## 4H-SiC, nearest-neighbor O_C–Si_C pair, 4H polytype, charge +1, spin 1/2, on the hexagonal site of C and the quasi-cubic site of C, about Cs symmetry, nucleus: C with 4 Si at 1.87 to 1.88 Å, 1.87 Å from the atom with the most spin
r²SCAN on HSE06 geometries results
remark: this charge is never the stable one; in a test radical the isotropic part was over 25% off the all-electron value
¹³C Fermi contact term a: 13.0 MHz
axial component b of the carbon-13 hyperfine tensor (A∥ = a + 2b): 3.72 MHz